First-principles data

RPBE//rev-vdW-DF2 predicts that cyclo[C(CHC)CHCHCHCH]_ads → cyclo[C(CC)CHCHCHCH]_ads + H_ads at the Al/Ru-terminated RuAl(110) surface has an energy barrier for the surface reaction from the adsorbed initial state of 0.82 eV.
PBEsol ΔSCF on r2SCAN geometries predicts that Sc on Hf's site next to Sn on Hf's site in monoclinic HfO2 (P21/c) (charge -1, atom: O with 1 Sn at 2.08 Å, 2 Hf at 2.16 to 2.21 Å and 1 Sc at 2.33 Å, 2.1 Å from the defect) (remark: such values missed their lab check) has a ΔEB(O 1s) relative to the same site in the perfect lattice of -0.25 eV and a ΔEB(O 1s) relative to the perfect-crystal O site average of -0.02 eV.